First-principles data

NbPtS3Se (P3m1) was studied in rVV10 (remark: without LO-TO splitting), where its top zone-centre optical mode equals 342 cm^-1.